Computed values

Within rev-vdW-DF2, the band of the antisymmetric deformation of CH3 bonded to C (mixed with the scissor of CH2 bonded to C and N; antisymmetric deformation of CH3 bonded to N; 7 modes per cell) at the reacting site before the step O-H* + O-Hf(NEtMe)3* → (O)2Hf(NEtMe)2* + HNEtMe (earlier: Hf(NEtMe)4 binds at O-H and loses NEtMe as HNEtMe) on amorphous SiO₂ surface model (OH coverage = 4.1 nm⁻²) (1.5 nm² cell) (remark: not checked against measurements; one small patch, and a learned potential made the glass) is found to have an I_IR per cell (E ⊥ surface) of 14 km/mol.
Within r²SCAN+rVV10, the band of the antisymmetric C-H stretch of CH2 bonded to C and N (the higher in wavenumber of 2 such; one mode per cell) at the reacting site after the step Hf(NEtMe)4 → Hf(NEtMe)3* + NEtMe* on bare Si(100), with buckled dimers (p(2×2)) (1.2 nm² cell) (remark: not checked against measurements; this method's intensities are noisy on Si and Ge, and weak ones by twofold or more; the product may have lower forms) is found to have an I_IR per cell (E ⊥ surface) of 0.1 km/mol.
Within r²SCAN+rVV10, the band of the rock of NH2 bonded to Si (7 modes per cell) at the reacting site before the step N-H* + MoF6 → N-MoF5* + HF on β-Si₃N₄(0001) (NH₂: 6.0 nm⁻², NH: 6.0 nm⁻²) (1.5 nm² cell) (remark: not checked against measurements) is found to have an I_IR per cell (E ⊥ surface) of 33 km/mol.
Within GGA-PBEsol, the band of the bend of GeH bonded to three Ge (16 modes per cell) on (2×1)-reconstructed Ge(100) surface with each dimer atom capped by a single H (1.3 nm² cell) (remark: not checked against measurements; rough, from few k-points) is found to have an I_IR per cell (in-plane, x + y) of 8800 km/mol.